First-principles data

[DFT-r2SCAN] Co4Al3Ge (#47) (remark: doubtful: it includes the strain energy of another functional's geometry): energy of formation = -0.41 eV per atom
[DFT-PBEsol] Li2SnTe3 (Cc): energy of formation = -0.52 eV per atom
[DFT-HSE06] Hf4InSn (#65) (remark: doubtful: it includes the strain energy of another functional's geometry): energy of formation = -0.27 eV per atom
[DFT (LDA)] CrMoPt6 (#187) (remark: doubtful: it includes the strain energy of another functional's geometry): energy of formation = -0.18 eV per atom